Relaxed structures from a DFT study of Mg on Si's site next to Mg on Si's site in SiC (P63mc); 4H polytype, on the hexagonal site of Si and the quasi-cubic site of Si

They can include metastable forms, forms that only their symmetry keeps from distorting, and reference structures, such as a clean host or a free molecule. Many lattices were held, and may come from another functional. Learned potentials proposed many of the starting structures, and made any amorphous part.

A supercell with the defect (80 C, 2 Mg and 78 Si atoms, charge -1, net moment 3 μB), relaxed in HSE06:
160
Lattice="-6.1558 10.6622 0 7.6948 -2.6655 -10.0772 -12.3116 -5.3311 0" pbc="T T T"
Si -6.155 -0.015 -10.074
Si 0.011 -0.004 -10.075
Si -4.644 2.638 -10.066
Si -1.5 2.616 -10.069
Si 4.615 2.66 -10.076
C -1.526 2.495 -8.262
C 0.243 5.47 -8.29
C -6.161 -5.325 -8.184
C -3.09 -5.326 -8.189
C -7.694 -2.667 -8.184
C -4.622 -2.672 -8.187
C -1.541 -2.667 -8.189
C 4.612 -2.66 -8.184
C 1.522 -2.639 -8.189
C -9.198 0.004 -8.187
C -6.149 -0.004 -8.185
C -3.09 -0.02 -8.188
C 0.013 -0.018 -8.188
C 3.076 0 -8.188
C -10.755 2.688 -8.191
C -7.695 2.665 -8.189
C -4.621 2.666 -8.183
C 1.541 2.662 -8.187
C -6.199 5.331 -8.191
C -3.271 5.442 -8.06
Si -4.622 -6.205 -7.557
Si -6.157 -3.555 -7.555
Si -3.081 -3.551 -7.56
Si -0.002 -3.555 -7.562
Si -7.678 -0.894 -7.551
Si -4.615 -0.899 -7.556
Si -1.538 -0.889 -7.564
Si 1.534 -0.885 -7.556
Si 4.612 -0.886 -7.561
Si -9.229 1.779 -7.557
Si -6.152 1.774 -7.557
Si -3.062 1.768 -7.577
Si -0.014 1.76 -7.569
Si 3.076 1.773 -7.559
Si -7.715 4.443 -7.562
Mg -1.526 4.43 -7.59
Si -4.674 4.443 -7.523
Si 1.582 4.43 -7.547
Si -3.108 7.153 -7.521
Si 0.003 7.151 -7.546
C -7.702 -6.216 -5.666
C -9.24 -3.554 -5.665
C -6.157 -3.551 -5.66
C -3.08 -3.552 -5.665
C -10.774 -0.885 -5.657
C -7.695 -0.89 -5.659
C -4.616 -0.891 -5.661
C -1.54 -0.888 -5.668
C 1.531 -0.882 -5.659
C -12.314 1.784 -5.657
C -9.236 1.777 -5.662
C -6.157 1.773 -5.666
C -3.077 1.784 -5.673
C -0.008 1.782 -5.666
C -10.777 4.445 -5.665
C -7.7 4.439 -5.668
C -6.153 7.105 -5.666
C -4.637 4.434 -5.629
C -3.083 7.133 -5.629
C -1.541 4.466 -5.504
Si -9.231 5.331 -5.053
Si -6.165 -5.331 -5.05
Si -7.701 -2.668 -5.041
Si -4.615 -2.663 -5.028
Si -1.533 -2.665 -5.049
Si -9.234 0 -5.035
Si -6.152 0.001 -5.04
Si -3.075 0.013 -5.048
Si -0.007 0.011 -5.042
Si 3.072 0.002 -5.04
Si -13.853 2.673 -5.03
Si -10.775 2.667 -5.041
Si -7.69 2.664 -5.045
Si -4.615 2.661 -5.035
Si -1.543 2.689 -5.033
Si 1.529 2.666 -5.042
Si -6.161 5.33 -5.032
Si -3.076 5.336 -5.027
Si -0.013 5.333 -5.019
Si -4.621 8.005 -5.031
C -10.779 -2.665 -3.152
C -7.706 -2.673 -3.162
C -6.152 0.001 -3.161
C -3.076 0.009 -3.168
C -0.004 0.004 -3.151
C -10.772 2.664 -3.155
C -7.687 2.66 -3.161
C -12.325 5.322 -3.169
C -9.222 5.321 -3.173
C -7.68 7.99 -3.171
C -9.237 -5.333 -3.149
C -4.613 -2.665 -3.127
C -12.295 0.011 -3.125
C -9.23 -0.001 -3.147
C -13.847 2.664 -3.143
C -4.615 2.659 -3.144
C -1.541 2.658 -3.134
C -6.157 5.33 -3.145
C -3.093 5.339 -3.126
C -4.614 7.997 -3.146
Si -10.773 6.19 -2.559
Si -10.776 -4.44 -2.521
Si -7.697 -4.442 -2.525
Si -12.317 -1.774 -2.517
Si -9.239 -1.779 -2.518
Si -6.18 -1.771 -2.511
Si -3.042 -1.76 -2.518
Si -13.852 0.884 -2.515
Si -10.765 0.891 -2.509
Si -7.687 0.885 -2.521
Si -4.611 0.881 -2.52
Si -1.541 0.891 -2.509
Si -9.227 3.542 -2.541
Si -15.386 3.553 -2.519
Si -12.31 3.551 -2.519
Si -6.152 3.551 -2.521
Si -3.077 3.555 -2.516
Si -7.692 6.22 -2.53
Si -4.62 6.222 -2.51
Si -6.145 8.89 -2.53
C -6.319 -1.703 -0.679
C -9.223 3.513 -0.665
C -10.769 5.948 -0.718
C -9.043 8.979 -0.703
C -10.768 -4.436 -0.625
C -12.319 -1.768 -0.62
C -9.272 -1.779 -0.623
C -13.852 0.882 -0.618
C -10.77 0.889 -0.617
C -7.701 0.901 -0.628
C -4.61 0.88 -0.623
C -1.521 0.919 -0.613
C -12.318 3.527 -0.623
C -15.369 3.554 -0.622
C -6.15 3.554 -0.623
C -3.082 3.554 -0.618
C -13.853 6.22 -0.628
C -7.682 6.219 -0.634
C -4.612 6.223 -0.613
C -6.083 8.897 -0.642
Mg -10.722 7.995 -0.054
Si -7.651 8.026 -0.071
Si -12.306 -5.324 -0.008
Si -13.85 -2.654 0
Si -10.791 -2.661 -0.003
Si -7.72 -2.654 -0.007
Si -12.311 0.001 -0.001
Si -9.234 -0.003 -0.003
Si -6.16 -0.005 -0.003
Si -3.05 -0.006 -0.013
Si -16.9 2.666 -0.001
Si -10.768 2.659 0.001
Si -4.616 2.655 -0.003
Si -15.39 5.332 -0.004
Si -6.151 5.332 0

A supercell with the defect (80 C, 2 Mg and 78 Si atoms, charge -1, net moment 1 μB), relaxed in HSE06:
160
Lattice="-6.1558 10.6622 0 7.6948 -2.6655 -10.0772 -12.3116 -5.3311 0" pbc="T T T"
Si -6.154 -0.014 -10.075
Si 0.011 -0.004 -10.076
Si -4.644 2.64 -10.068
Si -1.5 2.616 -10.071
C -1.527 2.497 -8.264
C 0.241 5.47 -8.289
C -6.162 -5.325 -8.185
C -3.09 -5.326 -8.189
C -7.694 -2.667 -8.184
C -4.622 -2.671 -8.188
C -1.542 -2.667 -8.19
C 4.612 -2.66 -8.183
C 1.522 -2.64 -8.189
C -9.198 0.004 -8.188
C -6.149 -0.004 -8.186
C -3.09 -0.02 -8.189
C 0.013 -0.018 -8.19
C 3.076 0 -8.189
C -10.755 2.688 -8.191
C -7.695 2.665 -8.19
C -4.621 2.668 -8.184
C 1.541 2.662 -8.187
C -6.199 5.332 -8.191
C -3.279 5.449 -8.065
Si -4.622 -6.205 -7.558
Si -6.157 -3.554 -7.556
Si -3.081 -3.55 -7.561
Si -0.003 -3.555 -7.562
Si -7.678 -0.894 -7.551
Si -4.615 -0.899 -7.557
Si -1.539 -0.889 -7.565
Si 1.534 -0.885 -7.556
Si 4.612 -0.886 -7.561
Si -9.229 1.78 -7.557
Si -6.152 1.774 -7.558
Si -3.062 1.769 -7.578
Si -0.014 1.761 -7.57
Si 3.076 1.773 -7.559
Si -7.715 4.443 -7.562
Mg -1.528 4.433 -7.593
Si -4.674 4.445 -7.521
Si 1.581 4.43 -7.547
Si -3.106 7.153 -7.516
Si 0.003 7.152 -7.546
C -7.702 -6.216 -5.666
C -9.24 -3.554 -5.666
C -6.157 -3.551 -5.661
C -3.079 -3.552 -5.666
C -10.774 -0.885 -5.658
C -7.694 -0.89 -5.66
C -4.616 -0.891 -5.662
C -1.54 -0.888 -5.669
C 1.531 -0.882 -5.659
C -12.314 1.784 -5.657
C -9.235 1.777 -5.663
C -6.157 1.773 -5.667
C -3.077 1.784 -5.673
C -0.008 1.783 -5.667
C -10.777 4.445 -5.666
C -7.7 4.439 -5.669
C -6.153 7.105 -5.666
C -4.638 4.434 -5.629
C -3.083 7.136 -5.625
C -1.542 4.468 -5.505
Si -6.165 -5.331 -5.05
Si -9.23 5.331 -5.054
Si -7.701 -2.668 -5.042
Si -4.615 -2.663 -5.029
Si -1.533 -2.666 -5.049
Si -9.233 0 -5.036
Si -6.152 0.001 -5.041
Si -3.075 0.013 -5.049
Si -0.007 0.011 -5.043
Si 3.072 0.002 -5.041
Si -13.852 2.674 -5.029
Si -10.774 2.667 -5.042
Si -7.69 2.664 -5.046
Si -4.615 2.661 -5.035
Si -1.543 2.689 -5.034
Si 1.529 2.666 -5.043
Si -6.161 5.33 -5.032
Si -3.077 5.338 -5.027
Si -0.013 5.335 -5.019
Si -4.621 8.006 -5.031
C -10.779 -2.665 -3.153
C -7.706 -2.673 -3.163
C -6.151 0.001 -3.161
C -3.076 0.008 -3.168
C -0.004 0.004 -3.151
C -10.772 2.664 -3.156
C -7.686 2.659 -3.162
C -12.325 5.322 -3.171
C -9.221 5.32 -3.176
C -7.68 7.989 -3.171
C -9.238 -5.333 -3.15
C -4.613 -2.666 -3.128
C -12.296 0.011 -3.125
C -9.23 -0.001 -3.147
C -13.847 2.664 -3.143
C -4.615 2.659 -3.144
C -1.541 2.658 -3.135
C -6.157 5.329 -3.145
C -3.093 5.339 -3.126
C -4.615 7.997 -3.145
Si -10.772 6.188 -2.561
Si -10.776 -4.44 -2.522
Si -7.697 -4.442 -2.526
Si -12.317 -1.774 -2.518
Si -9.239 -1.78 -2.518
Si -6.18 -1.773 -2.511
Si -3.043 -1.762 -2.518
Si -13.852 0.885 -2.515
Si -10.765 0.891 -2.51
Si -7.687 0.885 -2.522
Si -4.612 0.88 -2.52
Si -1.542 0.89 -2.51
Si -9.227 3.542 -2.542
Si -15.386 3.553 -2.519
Si -12.309 3.551 -2.52
Si -6.151 3.551 -2.521
Si -3.078 3.555 -2.516
Si -7.692 6.219 -2.53
Si -4.62 6.222 -2.51
Si -6.146 8.89 -2.53
C -6.318 -1.705 -0.678
C -9.223 3.512 -0.666
C -10.767 5.946 -0.724
C -9.044 8.977 -0.703
C -10.769 -4.436 -0.626
C -12.32 -1.768 -0.621
C -9.272 -1.779 -0.624
C -13.852 0.882 -0.618
C -10.77 0.889 -0.618
C -7.701 0.901 -0.628
C -4.61 0.879 -0.623
C -1.522 0.918 -0.613
C -12.317 3.528 -0.623
C -15.369 3.554 -0.623
C -6.15 3.553 -0.624
C -3.082 3.553 -0.618
C -13.854 6.221 -0.629
C -7.682 6.219 -0.635
C -4.612 6.223 -0.614
C -6.084 8.897 -0.642
Mg -10.723 7.989 -0.053
Si -7.651 8.024 -0.071
Si -12.306 -5.324 -0.008
Si -13.85 -2.654 0
Si -10.792 -2.661 -0.003
Si -7.72 -2.653 -0.008
Si -12.311 0.001 -0.002
Si -9.234 -0.003 -0.003
Si -6.159 -0.008 -0.003
Si -3.052 -0.008 -0.012
Si -16.9 2.666 -0.002
Si -10.768 2.659 0
Si -4.616 2.655 -0.003
Si -15.39 5.332 -0.005
Si -6.151 5.332 -0.001
Si -3.079 5.325 0.001
